Computed values

Cs2KInBrCl3 [Pm] was studied in HSE06 hybrid DFT, where its calculated bandgap equals 4.0 eV.
Ga2AlP3 [Cmc21] was studied in HISS, where its calculated bandgap equals 2.6 eV.
MgWS4 [P2/c] (-4.5% biaxial strain in the (100) plane) was studied in r2SCAN meta-GGA, where its calculated bandgap equals 0.3 eV.
CoNi2Cd3 [P4/mmm] (on the lattice of CoNi2Ga3) was studied in HSE06 hybrid DFT, where its calculated bandgap equals 0.0 eV.
BeCdSi2As4 [I-4] was studied in HSE06 hybrid DFT, where its calculated bandgap equals 1.8 eV.
SrCuH3 [Cmc21] (at 10 GPa) was studied in HSE06 hybrid DFT, where its calculated bandgap equals 2.4 eV.
Within DFT (PBEsol), SnSiO4 [P2221] is found to have a calculated bandgap of 2.9 eV.
CdZnGe2Bi4 [I-4] (-3% biaxial strain in the (001) plane) was studied in HSE06 hybrid DFT, where its calculated bandgap equals 0.0 eV.
Pb4CdS3Se2 [I4mm] (on the lattice of Pb4MgS3Se2) was studied in optB88-vdW, where its calculated bandgap equals 0.2 eV.
Ba2TlTaO6 [Fm-3m] (+1.6% uniaxial strain along [001], other dimensions held) was studied in r2SCAN meta-GGA, where its calculated bandgap equals 2.8 eV.
Hf3TaN4 [P4/mmm] (on the lattice of Hf3ZrN4) was studied in SCAN, where its calculated bandgap equals 0.0 eV.
AgPbTeF [P4/nmm] (at 6 GPa) was studied in MVS, where its calculated bandgap equals 1.3 eV.
Within r2SCAN-L, Ti3WAl2 [P4/mmm] is found to have a calculated bandgap of 0.0 eV.
Within HSE06 hybrid DFT, MgLa2GeO6 [C2/m] is found to have a calculated bandgap of 5.4 eV.
Within HSEsol+SOC, Ga4P3As [R3m] is found to have a calculated bandgap of 1.9 eV. In experiments on GaP0.75As0.25 (alloy, F-43m), the band gap is 2.12 eV (300 K, indirect, single-crystal epitaxial film, optical measurement).
Within r2SCAN meta-GGA, BaCu4As2 [Cmmm] (+2.4% biaxial strain in the (100) plane) is found to have a calculated bandgap of 0.0 eV.
Al4GeO8 [C2/m] (-2% uniaxial strain along [100]) was studied in HSE06 hybrid DFT, where its calculated bandgap equals 6.0 eV.
stannite-type Cu2ZnSnS4 was studied in r2SCAN meta-GGA, where its calculated bandgap equals 0.3 eV.
Within HSE06 hybrid DFT, Mg5S3SeTe [Imm2] (at 0.5 GPa) is found to have a calculated bandgap of 2.6 eV.
Pb3CdSSe3 [Imm2] (+1% biaxial strain in the (001) plane, other dimensions held) was studied in DFT-LDA, where its calculated bandgap equals 0.8 eV.
LaScOTe2 [P4/nmm] was studied in HSE06 hybrid DFT (remark: doubtful), where its calculated bandgap equals 0.2 eV.
Within HSE06 hybrid DFT, RbHS [I4mm] is found to have a calculated bandgap of 3.9 eV.
CaZn5O6 [P31m] was studied in LMBJ, where its calculated bandgap equals 3.3 eV.
Within HSE06+D3(BJ), As2Se3 [C2/m] (-0.5% uniaxial strain along [010]) is found to have a calculated bandgap of 1.0 eV. When unstrained As2Se3 (amorphous) is measured, the optical gap is 1.8 eV (300 K, optical absorption).